Calculated properties

gas-phase conversion of Hf(CH3O)4 to Hf(CH3O)3Br via protonolysis by HBr with release of CH3OH
functional: PW6B95-D3(BJ) on a saddle from the learned potential OrbMol-v2
remark: not checked against measurements; DFT didn't confirm this saddle
transition-state electronic energy relative to the separated reactants (singlet path): -25.5 kJ/mol

the gas-phase abstraction Ni(EtCp)2 + OH → Ni(cyclo[C(CH2CH2)CHCHCHCH])(EtCp) + H2O
functional: PW6B95-D3(BJ) on a saddle from the learned potential OrbMol-v2
remark: not checked against measurements; DFT didn't confirm this saddle
transition-state electronic energy relative to the separated reactants (doublet path): 31.2 kJ/mol

formation of Mo(SiH3)2I4 from MoI4 and Si2H6 by gas-phase oxidative addition
functional: ωB97M-V on a saddle from the learned potential OrbMol-v2
remark: not checked against measurements; DFT didn't confirm this saddle
transition-state electronic energy relative to the separated reactants (singlet path, step 2 of 2): 94.1 kJ/mol

the gas-phase protolysis Ir(cod)Cp + HCl → Ir(cod)Cl + CpH, cod: 1,5-cyclooctadiene
functional: PW6B95-D3(BJ) on a saddle from the learned potential OrbMol-v2
remark: not checked against measurements; DFT didn't confirm this saddle
transition-state electronic energy relative to the separated reactants (singlet path): 85.1 kJ/mol

gas-phase conversion of RuCl3I to RuCl2I2 via protonolysis by HI with release of HCl
functional: r²SCAN-D4 on a saddle from the learned potential OrbMol-v2
remark: not checked against measurements; DFT didn't confirm this saddle; a ground state's spin is unsure
transition-state electronic energy relative to the separated reactants (singlet path): 20.5 kJ/mol

metathesis reaction RhF6 + Ga(CH3)3 → Rh(CH3)F5 + Ga(CH3)2F in the gas phase
functional: r²SCAN-D4 on a saddle from the learned potential OrbMol-v2
remark: not checked against measurements; DFT didn't confirm this saddle
transition-state electronic energy relative to the separated reactants (quartet path, step 2 of 2): -194.6 kJ/mol

the gas-phase ligand exchange Ga(C2H5)3 + In(CH3)3 → Ga(C2H5)2(CH3) + In(C2H5)(CH3)2
functional: ωB97M-V on a saddle from the learned potential OrbMol-v2
remark: not checked against measurements; DFT didn't confirm this saddle
transition-state electronic energy relative to the separated reactants (singlet path): -44.2 kJ/mol

formation of CoHCl2I from CoCl2 and HI by gas-phase oxidative addition
functional: ωB97M-V on a saddle from the learned potential OrbMol-v2
remark: not checked against measurements; DFT didn't confirm this saddle
transition-state electronic energy relative to the separated reactants (quartet path): 185.0 kJ/mol

the gas-phase protolysis IrH(CO)4 + HI → IrI(CO)4 + H2
functional: PW6B95-D3(BJ) on a saddle from the learned potential OrbMol-v2
remark: not checked against measurements; DFT didn't confirm this saddle
transition-state electronic energy relative to the separated reactants (singlet path): 126.0 kJ/mol

gas-phase conversion of IrClF5 to IrCl2F4 via protonolysis by HCl with release of HF
functional: PW6B95-D3(BJ) on a saddle from the learned potential OrbMol-v2
remark: not checked against measurements; DFT didn't confirm this saddle; strong spin-orbit coupling is left out
transition-state electronic energy relative to the separated reactants (quartet path, step 1 of 2): 18.8 kJ/mol

the gas-phase oxidative addition Cu(hfac) + HI → CuH(hfac)I, hfac: hexafluoroacetylacetonate
functional: PBE0-D3(BJ) on a saddle from the learned potential OrbMol-v2
remark: not checked against measurements; DFT didn't confirm this saddle
transition-state electronic energy relative to the separated reactants (triplet path): 179.1 kJ/mol

vapor-phase BCl3 addition to OsO4 producing OsO3(BCl2O)Cl
functional: PBE0-D3(BJ) on a saddle from the learned potential OrbMol-v2
remark: not checked against measurements; DFT didn't confirm this saddle
transition-state electronic energy relative to the separated reactants (singlet path, step 2 of 2): 42.1 kJ/mol